First-principles data

Compound & Case & Method & Remark & Result \\
\hline
gas-phase reaction Ru(cymene) + Si(OH)(NH2)3 → RuH(OSi(NH2)3)(cymene) & second reactant: a molecular model of a silanol on nitride; surface modeled: silicon nitride; cymene: p-cymene & transition-state theory with Eckart tunneling on PW6B95-D3(BJ)//ωB97X-D3(BJ) (ωB97X-V for some structures) & not checked against measurements; another of the model's groups binds in the highest saddle, which may lie too low; needs a change of spin, so may be far slower; overstated, as the saddle lies below the reactants & log10 of the rate constant in cm³ molecule⁻¹ s⁻¹ (100 °C, singlet path, high-pressure limit) -9.6; log10 of the rate constant in cm³ molecule⁻¹ s⁻¹ (200 °C, singlet path, high-pressure limit) -9.6; log10 of the rate constant in cm³ molecule⁻¹ s⁻¹ (300 °C, singlet path, high-pressure limit) -10.5; log10 of the rate constant in cm³ molecule⁻¹ s⁻¹ (400 °C, singlet path, high-pressure limit) -11.5 \\
gas-phase reaction H2O + SiH(OSiH3)3 → H2 + Si(OH)(OSiH3)3 & second reactant: a molecular model of a hydride; surface modeled: silica & transition-state theory with Eckart tunneling on ωB97M-V//ωB97X-D3(BJ) & not checked against measurements & log10 of the rate constant in cm³ molecule⁻¹ s⁻¹ (100 °C, high-pressure limit) -32.5; log10 of the rate constant in cm³ molecule⁻¹ s⁻¹ (200 °C, high-pressure limit) -28.6; log10 of the rate constant in cm³ molecule⁻¹ s⁻¹ (300 °C, high-pressure limit) -26.0; log10 of the rate constant in cm³ molecule⁻¹ s⁻¹ (400 °C, high-pressure limit) -24.1 \\
gas-phase reaction HfCl4 + HOSiH2OSiH2OH → Hf(OSiH2OSiH2OH)Cl3 + HCl & second reactant: a molecular model of a pair of neighbouring silanols; surface modeled: silica & transition-state theory with Eckart tunneling on PBE0-D3(BJ)//ωB97X-D3(BJ) & not checked against measurements; a proton relay through the neighboring OH wasn't searched, and can be far lower; another of the model's groups binds in the highest saddle, which may lie too low; overstated, as the saddle lies below the reactants & log10 of the rate constant in cm³ molecule⁻¹ s⁻¹ (100 °C, high-pressure limit) -9.6; log10 of the rate constant in cm³ molecule⁻¹ s⁻¹ (200 °C, high-pressure limit) -10.1; log10 of the rate constant in cm³ molecule⁻¹ s⁻¹ (300 °C, high-pressure limit) -11.0; log10 of the rate constant in cm³ molecule⁻¹ s⁻¹ (400 °C, high-pressure limit) -11.7 \\
gas-phase protolysis Ru(CH3)Cp(CO)2 + HCl → RuCpCl(CO)2 + CH4 & - & transition-state theory with Eckart tunneling on r2SCAN-D4//ωB97X-D3(BJ) & the same calculation in ωB97M-V missed its lab check on rates; one step's saddle wasn't found in DFT & log10 of the rate constant in cm³ molecule⁻¹ s⁻¹ (100 °C, high-pressure limit) -24.2; log10 of the rate constant in cm³ molecule⁻¹ s⁻¹ (200 °C, high-pressure limit) -21.9; log10 of the rate constant in cm³ molecule⁻¹ s⁻¹ (300 °C, high-pressure limit) -20.3; log10 of the rate constant in cm³ molecule⁻¹ s⁻¹ (400 °C, high-pressure limit) -19.2 \\